Calculated properties

Calculations on the band of the umbrella of CH3 bonded to Mg and Si (one mode per cell) at the reacting site after the step SiMe3(NMe2) → SiMe3* + NMe2* on uncovered MgO(100) (cell covering 1.4 square nanometres) with HSE06-D3(BJ) (remark: such values missed their lab check in r2SCAN+rVV10; the product may have lower forms) yield a harmonic wavenumber of 1251 cm-1.

With r2SCAN on HSE06 geometries, we obtain for a beryllium–zirconium defect pair (Be$_\text{Al}$–Zr$_\text{Al}$) in wurtzite aluminium nitride (space group P6$_{3}$mc) (charge +1, spin 1/2, about C1 symmetry, nucleus: Zr with 5 N at 2.02 to 2.90 Å, part of the defect, 3.79 Å from the atom with the most spin) (remark: the isotropic part is numerically unsure by about 3 MHz; the isotropic part lacks core polarization; in a test radical the isotropic part was over 25% off the all-electron value) an isotropic ⁹¹Zr hyperfine coupling a of 0.31 MHz.

With PBEsol ΔSCF on r2SCAN+rVV10 geometries, we obtain for a surface Ga atom (bonded to 3 O, and to N of the adsorbate; level with the adsorbate-free surface's top heavy atom) beside intact adsorbed SiMe3(NMe2) on clean β-Ga$_{2}$O$_{3}$(010) surface (coverage = 0.73/nm2) (remark: its lab check passed, but had no case like this; the surface is metastable, as it has a lower form; its calibration, in a metal, may not carry over) a core-level Ga 2p3/2 binding energy (from the vacuum level of the adsorbate-free surface, calibrated to one measured line) of 1122.76 eV.

With LAK with a full core hole on r2SCAN geometries, we obtain for an O atom (neighbours Zn at 2.02 Å (which has 3 O), Zn at 2.05 Å (4 O), Zn at 2.08 Å (4 O), Zn at 2.11 Å (4 O), Zn at 2.17 Å (4 O); 2.75 Å from the defect) at an O vacancy (charge 0; the missing O was bonded to 4 Zn; nearest metals Zn at 1.7 Å, Zn at 1.8 Å, Zn at 1.9 Å, Zn at 2.1 Å and Zn at 3.2 Å) in amorphous InZnO_x (In/Zn = 1/5) (remark: such values missed their lab check; a learned potential made the glass; it may ionize in a larger cell) a shift of the onset of the O K-edge absorption (relative to the same atom without the defect) of -0.35 eV and a shift of the centroid of the O K-edge absorption (relative to the same atom without the defect) of -0.07 eV.

Calculations on the reaction Ru(MeCp)2* → Ru(MeCp)* + (MeCp)* on Ru(0001) precovered with 7.5 CO per nm² (1.59 nm² of surface per periodic cell) with rev-vdW-DF2 (remark: this method missed its lab check on clean surfaces' barriers; the clean surface was searched harder than the layer; the clean surface's value is doubtful) yield an energy of the transition state less that on the clean surface, both relative to the gas of -0.21 eV.

With a mean-field microkinetic model on rev-vdW-DF2 (worse than guessing on published processes), we obtain for thermal ALD of Ni2Al3 on Al-terminated Ni2Al3(10-11) from Ni(CH2CHCH2)2, then AlH(CH3)2 (doses: 10 Pa for 2 s then 100 Pa for 10 s, with 5 s purges) (remark: this model missed its lab check; growth from the precursor alone may be false; the precursor already loosens a ligand as it lands; the model has no sink for the precursor's carbon, so any that stays limits growth; the cycles deposit an excess of the co-reactant's metal, off the film's composition, with solid C favoured; the co-reactant alone keeps depositing its own metal) a net Al growth per cycle (300 °C) of 900000 atoms/nm², a net Ni growth per cycle (300 °C) of 3.6 atoms/nm², a net Al growth per cycle (400 °C) of 2e+06 atoms/nm² and a net Ni growth per cycle (400 °C) of 3.5 atoms/nm².

Calculations on an O atom (bonded to 2 In and 2 Zn; 3.04 Å from the defect) at an O vacancy with one H 3.5 Å away (charge -1; as H on metal; the missing O was bonded to 1 In and 2 Ga; the metals nearest to the vacant site are In at 1.5 Å, Ga at 1.7 Å, In at 2.6 Å, Ga at 2.9 Å and Ga at 3.2 Å) in amorphous InGaZnO_x (In/Ga/Zn molar ratio 1/2/1) with HSE06 on r2SCAN geometries (remark: such values missed their lab check; a learned potential made the glass; metals trap two of the electrons, and in HSE06 such forms are almost never as stable as charge +1; the sign means little, as η is near 1) yield a quadrupole coupling C_Q of ¹⁷O of 1.88 MHz.

With ωB97M-V/SMD//B3LYP-D4 with no outer waters, we obtain for the aqueous conversion of [Cu(C2H2N3)(C2H3N3)(H2O)3]⁺ (square pyramidal, doublet, ligand bound by 2 ring N, protonated at ring N) to [Cu(C2H3N3)2(OH)(H2O)]⁺ (square planar, doublet, ligand bound by 2 ring N, protonated at ring N ×2) (balanced by liquid water; ligand, in any protonation state: 1,2,4-triazole) (remark: not checked against measurements) a standard Gibbs energy change at 25 °C of 21.1 kJ/mol.

Calculations on Ce-doped β-Ga$_{2}$O$_{3}$ (C2/m, 1.67% of Ga sites substituted, 6.3×10²⁰ cm⁻³) (periodic supercell, dopant charge state q = 0, site next to 6 O, undoped r2SCAN cell parameters, SOC not included) with LAK on r2SCAN geometries (remark: not checked against measurements; dopant states pin the Fermi level, so the carrier count is an estimate) yield a share of the conduction band edge on Ce of 0.3 % and a spin splitting of the conduction band edge (minority minus majority) of 0.002 eV.

Calculations on gaseous IBr (name: iodine monobromide) with G0W0@ωB97X-D3(BJ)//ωB97X-D3(BJ) yield a binding energy of occupied level 1 (counted from the highest, with levels of like energy grouped) of 9.9 eV, a binding energy of occupied level 2 (counted from the highest, with levels of like energy grouped) of 12.2 eV and a binding energy of occupied level 3 (counted from the highest, with levels of like energy grouped) of 13.5 eV.

Calculations on an unsupported 1.17-nm-thick nanosheet with (010) faces, made of nickel monosilicide (NiSi) (space group Pnma) (7 atomic layers thick, top surface covered by an ordered chlorine overlayer at 3.5 atoms nm⁻²) with RPBE on rescaled r2SCAN geometries (remark: this method missed its lab check on elements' work functions) yield a work function (mean of the top and bottom faces) of 4.83 eV.

Calculations on an extra oxygen atom in an interstitial position near the SiO$_{2}$/SiC(11$\bar{2}$0) boundary (4H polytype) (1.4 Å into the 4H-SiC from interface 1, bonded to 2 Si at charge +2, bonded to 3 Si at charge -2) with hybrid DFT (HSE06) (remark: one site in one model; includes a wider rearrangement of the stack; its rebonding leaves an atom further out short of a bond; the defect moves or rebonds away from this site; this method missed its lab check; includes rebonding) yield a mass-weighted displacement ΔQ between the charge states (+1/0) of 9.8 amu^½ Å.